| Compound | Case | Functional | Remark | Result |
|---|---|---|---|---|
| migration of germanium in the plane of the coincidence interface between Cu(111) and the Ti-terminated (111) face of TiN | 4:3 heterointerface supercell, azimuthal angle 30°, misfit strain of -2.4% and -2.4% accommodated in TiN | r²SCAN | this method missed its lab check; an idealized interface | migration energy of the Ge–vacancy pair on Cu sites along [-101] 0.81 eV; migration energy of the Ge–vacancy pair on Cu sites along [1-21] 0.81 eV |
| solid Ru(C11H19Si)2 (C11H19Si has SMILES CC1(C)C=C[C-]([Si](C)(C)C)C=C1) | molecular crystal, space group P21/c, Z = 8 in the primitive cell, hypothetical structure based on the Fe analogue | r2SCAN-D4//rev-vdW-DF2 | the same calculation in rev-vdW-DF2 missed its lab check on differences between like compounds | ΔE_sub (static, no vibrations) 100.0 kJ/mol; Δ_subH at 298 K (approximated by static Δ_subE − 2RT) 95.1 kJ/mol; D4 contribution to ΔE_sub (static) 83.8 kJ/mol |
| near-interface interstitial H atom in the pseudomorphic Al0.25Ga0.75As-on-GaAs(001) stack | 2.8 Å into the Al0.25Ga0.75As from interface 1, bonded to 1 As + 1 Ga at charge +1, bonded to 1 Al at charge -1 | HSE06 | one site in one model; a metastable level; its depth differs with its charge; this method missed its lab check; includes rebonding | ε_vert(+1→0) − E_VBM(GaAs) 1.44 eV; reorganization energy in the final charge state, q = +1 → 0 0.23 eV; ε_vert(0→+1) − E_VBM(GaAs) 0.83 eV; reorganization energy in the final charge state, q = 0 → +1 0.38 eV; mass-weighted displacement ΔQ between charge states +1 and 0 10.1 amu^½ Å |
| Ru(CH2CHCHCH2)(PhEt) adsorbed on Ru(0001) precovered with 1.3 PhEt per nm² | 1.59 nm² cell, PhEt: ethylbenzene | r2SCAN+rVV10//rev-vdW-DF2 | the same calculation in rev-vdW-DF2 missed its lab check on clean surfaces; an adsorbate's ring lies on the surface, and has nearly left its metal | chemisorption or physisorption energy (negative if bound) -3.06 eV |
| RhCl(CO)2 + GeH4 → RhH(CO)2 + GeH3Cl (gas-phase ligand exchange) | - | transition-state theory with Eckart tunneling on PBE0-D3(BJ)//ωB97X-D3(BJ) | not checked against measurements; overstated, as the saddle lies below the reactants | base-10 logarithm of the limiting high-pressure rate constant k∞ in cm³ molecule⁻¹ s⁻¹ at 100 °C -11.2; base-10 logarithm of the limiting high-pressure rate constant k∞ in cm³ molecule⁻¹ s⁻¹ at 200 °C -10.8; base-10 logarithm of the limiting high-pressure rate constant k∞ in cm³ molecule⁻¹ s⁻¹ at 300 °C -11.0; base-10 logarithm of the limiting high-pressure rate constant k∞ in cm³ molecule⁻¹ s⁻¹ at 400 °C -11.2 |
| atomic H adsorbed on Ru/Si-terminated CsCl-type RuSi(110) precovered with 2.1 tmm per nm² | 0.97 nm² cell, tmm: trimethylenemethane | rev-vdW-DF2 | - | Bader charge on the adsorbate (net) -0.19 e; change in surface work function after adsorption 0.02 eV; highest adsorbate normal-mode frequency (harmonic approximation) 1828 cm⁻¹ |
| CH3C(CH2)NCHCH on the Ni/Si-terminated NiSi(010) surface (b < a < c setting) | - | r2SCAN+rVV10//rev-vdW-DF2 | the same calculation in rev-vdW-DF2 missed its lab check | formation energy relative to CH4(g), NH3(g) and H2(g) 4.14 eV |
| amorphous ternary oxide containing indium and gallium in a mole ratio of 2 to 1 | Ga atom (neighbours O at 1.83, 1.87, 1.88 and 1.88 Å; nearest metal In at 3.07 Å; 2.28 Å from the defect) at an O vacancy (charge +2; the missing O was bonded to 2 In and 2 Ga; nearest metals Ga at 2.3 Å, Ga at 2.3 Å, In at 2.4 Å, In at 2.4 Å and In at 3.6 Å) | LAK ΔSCF on r2SCAN geometries | not checked against measurements; a learned potential made the glass; without the cell's charged background, about 0.2 eV higher per unit of positive charge | XPS chemical shift ΔEb of the Ga 2p level relative to its mean in the defect-free film 0.54 eV |